Relaxed structures from a DFT study of the ligand transfer F* + NbCl5 → Cl* + NbFCl4, which hands Cl to a top Al atom (originally bonded to 2 O and 2 F) on fluorinated α-Al2O3(0001), with 10.2 F per nm²

They can include metastable forms and reference structures, such as a clean host or a free molecule. Learned potentials proposed many of the starting structures, and made any amorphous part.

A slab (Al56Cl5F28NbO70), relaxed in r2SCAN+rVV10 with the first 42 atoms held:
160
Lattice="12.5758 0 0 -6.2879 10.891 0 0 0 30" pbc="T T F"
F 8.126 1.446 6.001
F 3.639 3.002 6.001
F -0.848 4.56 6
F 7.23 6.113 6.001
F 2.74 7.672 6
F -1.755 9.225 6
F 6.331 10.783 6
Al 0.031 0.167 7.603
Al 8.114 1.724 7.604
Al 3.624 3.28 7.603
Al -0.867 4.836 7.604
Al 7.217 6.391 7.604
Al 2.726 7.947 7.604
Al -1.766 9.503 7.603
F 8.436 0.029 8.319
F 3.944 1.584 8.319
F -0.547 3.14 8.318
F 7.538 4.697 8.318
F 3.046 6.253 8.318
F -1.445 7.808 8.318
F 6.639 9.364 8.318
O 11.106 0.622 8.385
O 1.325 1.072 8.357
O 6.614 2.178 8.385
O 9.409 2.628 8.357
O 2.123 3.734 8.385
O 4.918 4.184 8.357
O -2.368 5.29 8.385
O 0.427 5.74 8.357
O 5.716 6.846 8.385
O -4.065 7.295 8.357
O 1.225 8.402 8.385
O 4.02 8.852 8.357
O -3.267 9.957 8.384
O -0.472 10.407 8.357
Al 5.508 1.033 9.221
Al 1.017 2.589 9.221
Al 9.102 4.145 9.221
Al 4.61 5.701 9.221
Al 0.118 7.257 9.221
Al -4.372 8.813 9.221
Al 3.712 10.369 9.221
Al 2.664 0.471 9.543
Al 10.745 2.025 9.544
Al 6.255 3.582 9.543
Al 1.765 5.137 9.541
Al -2.728 6.692 9.544
Al 5.358 8.249 9.542
Al 0.866 9.806 9.543
O 4.291 0.106 10.468
O 6.814 0.522 10.488
O 9.608 0.899 10.471
O -0.203 1.665 10.468
O 2.32 2.083 10.484
O 5.12 2.454 10.463
O 7.883 3.223 10.467
O 10.406 3.636 10.487
O 0.626 4.012 10.466
O 3.388 4.782 10.459
O 5.917 5.197 10.483
O 8.712 5.567 10.469
O -1.101 6.333 10.467
O 1.423 6.75 10.489
O 4.221 7.126 10.467
O 6.985 7.89 10.469
O -3.068 8.306 10.489
O -0.27 8.679 10.468
O 2.493 9.445 10.47
O 5.017 9.861 10.489
O -4.761 10.235 10.469
Al 0.016 0.01 11.296
Al 8.094 1.567 11.302
Al 3.61 3.126 11.291
Al -0.885 4.676 11.291
Al 7.201 6.231 11.297
Al 2.709 7.789 11.295
Al -1.779 9.345 11.295
Al 5.376 1.032 11.826
Al 0.888 2.585 11.819
Al 8.96 4.139 11.825
Al 4.479 5.701 11.814
Al -0.012 7.253 11.82
Al -4.503 8.81 11.821
Al 3.578 10.366 11.823
O 11.153 0.513 12.632
O 3.855 1.692 12.628
O 6.676 2.064 12.616
O 2.17 3.625 12.627
O 4.69 4.056 12.621
O -2.324 5.179 12.627
O 0.204 5.595 12.648
O 2.969 6.366 12.649
O 5.763 6.743 12.63
O -1.526 7.918 12.649
O 1.273 8.295 12.631
O -3.218 9.851 12.636
O 8.357 0.136 12.665
O 1.104 0.929 12.652
O 9.189 2.484 12.653
O -0.625 3.249 12.651
O 7.45 4.802 12.659
O 8.289 7.152 12.651
O 3.799 8.71 12.656
O 6.563 9.475 12.654
O -0.693 10.264 12.66
Al 2.741 0.58 13.579
Al 10.812 2.125 13.577
Al 6.293 3.663 13.602
Al 1.837 5.231 13.569
Al -2.662 6.791 13.575
Al 5.427 8.35 13.579
Al 0.933 9.905 13.587
Al 12.463 0.007 13.889
Al 7.954 1.565 13.899
Al 3.499 3.113 13.884
Al -1.015 4.669 13.882
Al 7.067 6.224 13.889
Al 2.58 7.782 13.889
Al -1.914 9.342 13.89
O 2.377 1.979 14.733
F 5.079 2.612 14.653
O 10.459 3.53 14.736
O 5.962 5.099 14.741
O 1.475 6.636 14.726
O -3.017 8.198 14.737
O 5.065 9.756 14.737
O 6.859 0.424 14.762
F 9.531 1.011 14.814
O -0.421 1.521 14.764
O 7.668 3.081 14.769
F 0.549 4.124 14.808
O 3.167 4.629 14.755
F 8.637 5.681 14.811
O -1.327 6.182 14.756
F 4.14 7.23 14.824
O 6.766 7.746 14.763
F -0.342 8.76 14.797
O 2.27 9.294 14.771
F -4.84 10.35 14.815
O -2.215 10.861 14.777
Al 0.875 2.433 15.504
Al 8.959 3.987 15.51
Al 4.457 5.528 15.513
Al -0.025 7.068 15.508
Al -4.518 8.658 15.508
Al 3.562 10.212 15.51
Al 5.392 0.677 15.699
F 5.132 1.922 16.899
F 0.857 2.685 17.117
F 8.957 4.242 17.123
F 4.44 5.727 17.135
F -0.016 7.198 17.134
F -4.523 8.917 17.12
F 3.551 10.469 17.123
Cl -0.656 10.136 17.436
Cl 7.561 1.632 18.472
Cl 3.11 0.848 18.704
Nb 5.335 1.334 18.99
Cl 5.006 3.445 19.683
Cl 5.645 0.167 20.878

A slab (Al56Cl5F28NbO70), relaxed in r2SCAN+rVV10 with the first 42 atoms held:
160
Lattice="12.5758 0 0 -6.2879 10.891 0 0 0 30" pbc="T T F"
F 8.126 1.446 6.001
F 3.639 3.002 6.001
F -0.848 4.56 6
F 7.23 6.113 6.001
F 2.74 7.672 6
F -1.755 9.225 6
F 6.331 10.783 6
Al 0.031 0.167 7.603
Al 8.114 1.724 7.604
Al 3.624 3.28 7.603
Al -0.867 4.836 7.604
Al 7.217 6.391 7.604
Al 2.726 7.947 7.604
Al -1.766 9.503 7.603
F 8.436 0.029 8.319
F 3.944 1.584 8.319
F -0.547 3.14 8.318
F 7.538 4.697 8.318
F 3.046 6.253 8.318
F -1.445 7.808 8.318
F 6.639 9.364 8.318
O 11.106 0.622 8.385
O 1.325 1.072 8.357
O 6.614 2.178 8.385
O 9.409 2.628 8.357
O 2.123 3.734 8.385
O 4.918 4.184 8.357
O -2.368 5.29 8.385
O 0.427 5.74 8.357
O 5.716 6.846 8.385
O -4.065 7.295 8.357
O 1.225 8.402 8.385
O 4.02 8.852 8.357
O -3.267 9.957 8.384
O -0.472 10.407 8.357
Al 5.508 1.033 9.221
Al 1.017 2.589 9.221
Al 9.102 4.145 9.221
Al 4.61 5.701 9.221
Al 0.118 7.257 9.221
Al -4.372 8.813 9.221
Al 3.712 10.369 9.221
Al 2.664 0.471 9.54
Al 10.748 2.028 9.542
Al 6.257 3.583 9.544
Al 1.76 5.136 9.547
Al -2.727 6.692 9.544
Al 5.358 8.249 9.539
Al 0.865 9.804 9.542
O 4.291 0.111 10.471
O 6.812 0.527 10.49
O 9.612 0.9 10.465
O -0.201 1.667 10.469
O 2.324 2.082 10.489
O 5.12 2.456 10.471
O 7.883 3.217 10.469
O 10.408 3.634 10.492
O 0.623 4.01 10.476
O 3.39 4.775 10.471
O 5.913 5.195 10.486
O 8.714 5.565 10.464
O -1.102 6.332 10.472
O 1.422 6.746 10.486
O 4.219 7.122 10.465
O 6.981 7.895 10.455
O -3.064 8.311 10.482
O -0.271 8.679 10.47
O 2.491 9.445 10.465
O 5.016 9.861 10.485
O -4.759 10.239 10.465
Al 0.016 0.01 11.289
Al 8.104 1.564 11.289
Al 3.607 3.122 11.294
Al -0.891 4.679 11.318
Al 7.205 6.241 11.294
Al 2.707 7.787 11.287
Al -1.781 9.342 11.297
Al 5.379 1.033 11.817
Al 0.876 2.589 11.823
Al 8.97 4.144 11.829
Al 4.482 5.696 11.82
Al -0.028 7.245 11.829
Al -4.499 8.814 11.811
Al 3.584 10.363 11.815
O 8.356 0.139 12.64
O 11.159 0.514 12.621
O 1.106 0.934 12.65
O 6.658 2.072 12.642
O 2.167 3.623 12.634
O 7.45 4.809 12.627
O -2.313 5.166 12.635
O 2.965 6.357 12.65
O 5.765 6.736 12.626
O 8.283 7.176 12.615
O 1.269 8.288 12.624
O 3.795 8.706 12.639
O 6.566 9.478 12.635
O -3.214 9.859 12.631
O 3.872 1.693 12.666
O 9.188 2.48 12.657
O -0.631 3.244 12.678
O 4.696 4.037 12.659
O 0.201 5.592 12.658
O -1.536 7.912 12.663
O -0.691 10.269 12.658
Al 2.723 0.568 13.578
Al 10.813 2.111 13.595
Al 6.348 3.703 13.577
Al 1.817 5.238 13.576
Al -2.699 6.772 13.622
Al 5.434 8.343 13.557
Al 0.942 9.899 13.562
Al 7.982 1.572 13.879
Al 3.473 3.124 13.885
Al -1.059 4.655 13.933
Al 7.098 6.231 13.893
Al 2.578 7.778 13.878
Al -1.913 9.331 13.887
Al 6.18 10.889 13.876
O 6.888 0.416 14.734
O 2.376 1.975 14.742
O 5.961 5.095 14.732
F 8.659 5.776 14.656
O 1.474 6.643 14.737
O -3.017 8.223 14.748
O 5.078 9.744 14.704
F 9.559 0.95 14.77
O -0.418 1.5 14.77
O 7.663 3.081 14.773
O 10.435 3.488 14.797
F 0.54 4.112 14.832
O 3.166 4.633 14.766
O -1.311 6.19 14.776
F 4.143 7.246 14.788
O 6.758 7.751 14.754
F -0.343 8.8 14.804
O 2.269 9.293 14.753
F -4.827 10.348 14.793
O -2.211 10.855 14.783
F 5.028 2.565 14.854
Al 5.383 0.886 15.435
Al 0.867 2.419 15.511
Al 4.458 5.563 15.492
Al -0.026 7.105 15.511
Al -4.526 8.64 15.519
Al 3.588 10.156 15.504
Al 8.974 3.724 15.792
F 8.969 4.915 16.934
F 5.516 1.147 17.095
F 0.864 2.633 17.131
F 4.39 5.885 17.093
F -0.012 7.427 17.113
F -4.554 8.959 17.119
F 3.695 10.163 17.133
Cl 8.865 2.014 17.363
Cl 6.231 3.779 18.077
Cl 1.027 10.417 18.675
Nb 6.793 1.73 18.922
Cl 4.869 1.417 20.06
Cl 8.067 2.302 20.667

A slab (Al56Cl5F28NbO70), relaxed in r2SCAN+rVV10 with the first 42 atoms held:
160
Lattice="12.5758 0 0 -6.2879 10.891 0 0 0 30" pbc="T T F"
F 8.126 1.446 6.001
F 3.639 3.002 6.001
F -0.848 4.56 6
F 7.23 6.113 6.001
F 2.74 7.672 6
F -1.755 9.225 6
F 6.331 10.783 6
Al 0.031 0.167 7.603
Al 8.114 1.724 7.604
Al 3.624 3.28 7.603
Al -0.867 4.836 7.604
Al 7.217 6.391 7.604
Al 2.726 7.947 7.604
Al -1.766 9.503 7.603
F 8.436 0.029 8.319
F 3.944 1.584 8.319
F -0.547 3.14 8.318
F 7.538 4.697 8.318
F 3.046 6.253 8.318
F -1.445 7.808 8.318
F 6.639 9.364 8.318
O 11.106 0.622 8.385
O 1.325 1.072 8.357
O 6.614 2.178 8.385
O 9.409 2.628 8.357
O 2.123 3.734 8.385
O 4.918 4.184 8.357
O -2.368 5.29 8.385
O 0.427 5.74 8.357
O 5.716 6.846 8.385
O -4.065 7.295 8.357
O 1.225 8.402 8.385
O 4.02 8.852 8.357
O -3.267 9.957 8.384
O -0.472 10.407 8.357
Al 5.508 1.033 9.221
Al 1.017 2.589 9.221
Al 9.102 4.145 9.221
Al 4.61 5.701 9.221
Al 0.118 7.257 9.221
Al -4.372 8.813 9.221
Al 3.712 10.369 9.221
Al 2.663 0.471 9.542
Al 10.746 2.025 9.544
Al 6.256 3.581 9.543
Al 1.764 5.137 9.541
Al -2.728 6.693 9.543
Al 5.358 8.249 9.542
Al 0.866 9.806 9.542
O 4.29 0.108 10.466
O 6.815 0.523 10.487
O 9.61 0.899 10.47
O -0.203 1.665 10.47
O 2.319 2.083 10.485
O 5.12 2.455 10.464
O 7.883 3.222 10.469
O 10.406 3.637 10.489
O 0.626 4.012 10.467
O 3.388 4.78 10.463
O 5.916 5.194 10.484
O 8.711 5.567 10.469
O -1.102 6.333 10.468
O 1.423 6.749 10.488
O 4.22 7.124 10.466
O 6.985 7.89 10.469
O -3.068 8.306 10.489
O -0.27 8.679 10.467
O 2.493 9.445 10.468
O 5.018 9.861 10.489
O -4.762 10.236 10.468
Al 0.016 0.01 11.297
Al 8.096 1.566 11.3
Al 3.609 3.123 11.293
Al -0.885 4.677 11.294
Al 7.2 6.231 11.296
Al 2.709 7.789 11.294
Al -1.779 9.346 11.294
Al 5.376 1.033 11.824
Al 0.887 2.587 11.821
Al 8.962 4.14 11.826
Al 4.477 5.697 11.816
Al -0.014 7.255 11.819
Al -4.502 8.81 11.82
Al 3.58 10.366 11.821
O 11.156 0.513 12.633
O 3.854 1.701 12.625
O 6.671 2.063 12.622
O 2.169 3.628 12.63
O 4.692 4.051 12.635
O -2.324 5.183 12.632
O 5.763 6.737 12.625
O -1.527 7.923 12.648
O 1.275 8.292 12.627
O 3.799 8.708 12.65
O -3.221 9.855 12.633
O -0.692 10.266 12.649
O 8.36 0.135 12.66
O 1.104 0.929 12.656
O 9.19 2.482 12.654
O -0.626 3.251 12.654
O 7.45 4.8 12.659
O 0.201 5.599 12.651
O 2.966 6.363 12.65
O 8.29 7.152 12.651
O 6.565 9.475 12.653
Al 2.742 0.588 13.573
Al 10.813 2.125 13.579
Al 6.298 3.66 13.602
Al 1.832 5.233 13.576
Al -2.661 6.801 13.575
Al 5.426 8.347 13.571
Al 0.933 9.902 13.581
Al 12.466 0.004 13.892
Al 7.959 1.559 13.897
Al 3.494 3.116 13.889
Al -1.017 4.676 13.887
Al 7.064 6.217 13.886
Al 2.58 7.78 13.887
Al -1.916 9.36 13.889
O 4.075 0.004 14.747
O 2.367 1.984 14.732
F 5.06 2.581 14.704
O 10.458 3.533 14.738
O 5.959 5.089 14.743
O 1.471 6.641 14.735
O -3.016 8.21 14.737
O 5.068 9.751 14.732
O 6.872 0.412 14.754
F 9.536 1.006 14.818
O -0.424 1.519 14.767
O 7.67 3.079 14.761
F 0.547 4.129 14.806
O 3.167 4.632 14.762
F 8.634 5.684 14.815
O -1.324 6.192 14.764
F 4.141 7.231 14.808
O 6.759 7.737 14.752
F -0.338 8.781 14.773
O 2.273 9.291 14.767
F -4.847 10.337 14.841
Al 0.868 2.437 15.506
Al 8.954 3.988 15.509
Al 4.457 5.537 15.516
Al -0.03 7.104 15.504
Al -4.528 8.637 15.509
Al 3.568 10.201 15.507
Al 5.406 0.709 15.677
F -0.902 10.273 16.891
F 0.837 2.713 17.115
F 8.941 4.228 17.124
F 4.427 5.806 17.126
F -0.043 7.373 17.116
F -4.56 8.762 17.137
F 3.58 10.431 17.123
Cl 5.679 2.095 17.391
Cl 2.965 0.489 18.098
Nb -1.228 10.829 18.912
Cl 1.043 10.596 19.006
Cl -1.777 8.783 19.624
Cl 4.892 1.223 20.75

A slab (Al56Cl5F28NbO70), relaxed in r2SCAN+rVV10 with the first 42 atoms held:
160
Lattice="12.5758 0 0 -6.2879 10.891 0 0 0 30" pbc="T T F"
F 8.126 1.446 6.001
F 3.639 3.002 6.001
F -0.848 4.56 6
F 7.23 6.113 6.001
F 2.74 7.672 6
F -1.755 9.225 6
F 6.331 10.783 6
Al 0.031 0.167 7.603
Al 8.114 1.724 7.604
Al 3.624 3.28 7.603
Al -0.867 4.836 7.604
Al 7.217 6.391 7.604
Al 2.726 7.947 7.604
Al -1.766 9.503 7.603
F 8.436 0.029 8.319
F 3.944 1.584 8.319
F -0.547 3.14 8.318
F 7.538 4.697 8.318
F 3.046 6.253 8.318
F -1.445 7.808 8.318
F 6.639 9.364 8.318
O 11.106 0.622 8.385
O 1.325 1.072 8.357
O 6.614 2.178 8.385
O 9.409 2.628 8.357
O 2.123 3.734 8.385
O 4.918 4.184 8.357
O -2.368 5.29 8.385
O 0.427 5.74 8.357
O 5.716 6.846 8.385
O -4.065 7.295 8.357
O 1.225 8.402 8.385
O 4.02 8.852 8.357
O -3.267 9.957 8.384
O -0.472 10.407 8.357
Al 5.508 1.033 9.221
Al 1.017 2.589 9.221
Al 9.102 4.145 9.221
Al 4.61 5.701 9.221
Al 0.118 7.257 9.221
Al -4.372 8.813 9.221
Al 3.712 10.369 9.221
Al 2.664 0.471 9.543
Al 10.745 2.025 9.545
Al 6.256 3.581 9.543
Al 1.764 5.137 9.54
Al -2.728 6.693 9.543
Al 5.358 8.25 9.542
Al 0.866 9.806 9.543
O 4.291 0.107 10.468
O 6.814 0.522 10.489
O 9.608 0.899 10.472
O -0.203 1.665 10.47
O 2.32 2.083 10.484
O 5.12 2.454 10.463
O 7.884 3.222 10.468
O 10.406 3.636 10.487
O 0.626 4.012 10.466
O 3.387 4.782 10.459
O 5.917 5.197 10.482
O 8.712 5.567 10.468
O -1.101 6.333 10.468
O 1.422 6.75 10.489
O 4.221 7.126 10.467
O 6.984 7.89 10.468
O -3.068 8.306 10.49
O -0.27 8.679 10.468
O 2.493 9.446 10.47
O 5.017 9.861 10.49
O -4.761 10.235 10.469
Al 0.016 0.01 11.296
Al 8.094 1.567 11.302
Al 3.61 3.125 11.291
Al -0.885 4.676 11.292
Al 7.201 6.232 11.295
Al 2.709 7.79 11.294
Al -1.779 9.345 11.295
Al 5.377 1.032 11.826
Al 0.888 2.585 11.82
Al 8.96 4.139 11.825
Al 4.479 5.701 11.813
Al -0.012 7.253 11.82
Al -4.503 8.81 11.82
Al 3.578 10.367 11.823
O 11.154 0.513 12.634
O 3.855 1.692 12.628
O 6.677 2.064 12.617
O 2.17 3.625 12.628
O 4.69 4.056 12.621
O -2.323 5.178 12.627
O 0.204 5.595 12.648
O 2.969 6.366 12.648
O 5.762 6.743 12.628
O 8.289 7.153 12.649
O -1.526 7.918 12.649
O 1.273 8.295 12.63
O -3.218 9.852 12.637
O 8.358 0.137 12.666
O 1.104 0.929 12.654
O 9.19 2.484 12.656
O -0.625 3.248 12.653
O 7.449 4.801 12.657
O 3.798 8.71 12.655
O 6.563 9.475 12.655
O -0.693 10.264 12.661
Al 2.741 0.579 13.58
Al 10.812 2.124 13.579
Al 6.294 3.664 13.601
Al 1.837 5.231 13.569
Al -2.663 6.791 13.574
Al 5.426 8.35 13.578
Al 0.933 9.906 13.586
Al 12.464 0.006 13.891
Al 7.956 1.566 13.901
Al 3.501 3.114 13.884
Al -1.014 4.669 13.883
Al 7.066 6.224 13.885
Al 2.58 7.782 13.887
Al -1.914 9.342 13.89
O 2.379 1.979 14.733
F 5.081 2.613 14.653
O 10.458 3.531 14.739
O 5.962 5.099 14.74
O 1.476 6.636 14.726
O -3.017 8.198 14.737
O 5.065 9.755 14.738
O 6.859 0.425 14.762
F 9.531 1.01 14.82
O -0.421 1.521 14.767
O 7.67 3.082 14.772
F 0.549 4.123 14.81
O 3.168 4.63 14.756
F 8.638 5.687 14.799
O -1.326 6.182 14.756
F 4.139 7.231 14.82
O 6.765 7.743 14.762
F -0.341 8.761 14.797
O 2.269 9.293 14.77
F -4.84 10.345 14.818
O -2.215 10.86 14.778
Al 0.877 2.432 15.505
Al 8.958 3.997 15.508
Al 4.457 5.531 15.512
Al -0.025 7.069 15.507
Al -4.519 8.65 15.513
Al 3.561 10.207 15.512
Al 5.391 0.676 15.699
F 5.11 1.918 16.897
F 0.869 2.679 17.119
F 8.947 4.304 17.112
F 4.442 5.748 17.132
F -0.011 7.202 17.133
F -4.528 8.906 17.125
F 3.547 10.442 17.127
Cl -0.648 10.14 17.439
Cl 7.543 1.667 18.464
Cl 3.1 0.827 18.708
Nb 5.32 1.336 18.988
Cl 4.966 3.444 19.68
Cl 5.653 0.172 20.874

A slab (Al56Cl5F28NbO70), relaxed in r2SCAN+rVV10 with the first 42 atoms held:
160
Lattice="12.5758 0 0 -6.2879 10.891 0 0 0 30" pbc="T T F"
F 8.126 1.446 6.001
F 3.639 3.002 6.001
F -0.848 4.56 6
F 7.23 6.113 6.001
F 2.74 7.672 6
F -1.755 9.225 6
F 6.331 10.783 6
Al 0.031 0.167 7.603
Al 8.114 1.724 7.604
Al 3.624 3.28 7.603
Al -0.867 4.836 7.604
Al 7.217 6.391 7.604
Al 2.726 7.947 7.604
Al -1.766 9.503 7.603
F 8.436 0.029 8.319
F 3.944 1.584 8.319
F -0.547 3.14 8.318
F 7.538 4.697 8.318
F 3.046 6.253 8.318
F -1.445 7.808 8.318
F 6.639 9.364 8.318
O 11.106 0.622 8.385
O 1.325 1.072 8.357
O 6.614 2.178 8.385
O 9.409 2.628 8.357
O 2.123 3.734 8.385
O 4.918 4.184 8.357
O -2.368 5.29 8.385
O 0.427 5.74 8.357
O 5.716 6.846 8.385
O -4.065 7.295 8.357
O 1.225 8.402 8.385
O 4.02 8.852 8.357
O -3.267 9.957 8.384
O -0.472 10.407 8.357
Al 5.508 1.033 9.221
Al 1.017 2.589 9.221
Al 9.102 4.145 9.221
Al 4.61 5.701 9.221
Al 0.118 7.257 9.221
Al -4.372 8.813 9.221
Al 3.712 10.369 9.221
Al 2.663 0.471 9.544
Al 10.745 2.025 9.545
Al 6.256 3.581 9.543
Al 1.764 5.137 9.541
Al -2.728 6.692 9.544
Al 5.358 8.249 9.542
Al 0.866 9.806 9.543
O 4.291 0.106 10.468
O 6.815 0.522 10.488
O 9.608 0.899 10.471
O -0.203 1.664 10.469
O 2.32 2.083 10.484
O 5.12 2.454 10.463
O 7.884 3.222 10.467
O 10.406 3.636 10.487
O 0.626 4.011 10.466
O 3.387 4.782 10.459
O 5.917 5.197 10.482
O 8.712 5.567 10.468
O -1.101 6.333 10.467
O 1.422 6.75 10.488
O 4.221 7.126 10.467
O 6.985 7.89 10.468
O -3.067 8.306 10.489
O -0.27 8.679 10.468
O 2.493 9.445 10.47
O 5.017 9.861 10.49
O -4.761 10.235 10.469
Al 0.016 0.01 11.297
Al 8.094 1.567 11.302
Al 3.61 3.125 11.291
Al -0.885 4.676 11.292
Al 7.2 6.231 11.295
Al 2.71 7.79 11.295
Al -1.779 9.345 11.296
Al 5.377 1.032 11.826
Al 0.888 2.585 11.82
Al 8.96 4.139 11.825
Al 4.479 5.701 11.814
Al -0.012 7.253 11.82
Al -4.503 8.81 11.821
Al 3.578 10.367 11.823
O 11.154 0.513 12.634
O 3.855 1.692 12.627
O 6.676 2.064 12.617
O 2.17 3.624 12.627
O 4.689 4.056 12.62
O -2.323 5.178 12.627
O 0.204 5.595 12.648
O 2.969 6.366 12.648
O 5.763 6.743 12.628
O 8.289 7.153 12.649
O -1.526 7.918 12.649
O 1.273 8.295 12.63
O -3.218 9.852 12.637
O 8.358 0.136 12.665
O 1.104 0.929 12.654
O 9.19 2.484 12.655
O -0.626 3.248 12.653
O 7.449 4.801 12.657
O 3.799 8.71 12.655
O 6.563 9.475 12.655
O -0.693 10.264 12.66
Al 2.741 0.579 13.58
Al 10.812 2.124 13.58
Al 6.293 3.663 13.601
Al 1.837 5.231 13.569
Al -2.662 6.792 13.574
Al 5.427 8.35 13.578
Al 0.934 9.905 13.586
Al 12.464 0.007 13.891
Al 7.956 1.566 13.9
Al 3.5 3.113 13.884
Al -1.015 4.669 13.884
Al 7.066 6.224 13.885
Al 2.58 7.782 13.888
Al -1.914 9.342 13.891
O 2.379 1.979 14.733
F 5.08 2.612 14.652
O 10.457 3.531 14.74
O 5.961 5.098 14.739
O 1.475 6.636 14.726
O -3.017 8.199 14.736
O 5.065 9.755 14.738
O 6.86 0.425 14.762
F 9.532 1.01 14.819
O -0.42 1.521 14.767
O 7.669 3.082 14.771
F 0.549 4.123 14.809
O 3.168 4.629 14.755
F 8.637 5.686 14.8
O -1.327 6.182 14.756
F 4.139 7.23 14.821
O 6.765 7.743 14.762
F -0.341 8.761 14.797
O 2.27 9.293 14.77
F -4.839 10.345 14.818
O -2.214 10.861 14.778
Al 0.878 2.433 15.504
Al 8.956 3.996 15.509
Al 4.457 5.53 15.512
Al -0.025 7.068 15.508
Al -4.518 8.649 15.513
Al 3.562 10.207 15.512
Al 5.393 0.677 15.699
F 5.126 1.922 16.897
F 0.871 2.685 17.118
F 8.936 4.302 17.113
F 4.443 5.74 17.133
F -0.012 7.202 17.133
F -4.526 8.906 17.125
F 3.547 10.448 17.126
Cl -0.647 10.14 17.438
Cl 7.552 1.656 18.477
Cl 3.104 0.836 18.695
Nb 5.326 1.336 18.988
Cl 4.977 3.445 19.68
Cl 5.642 0.169 20.875
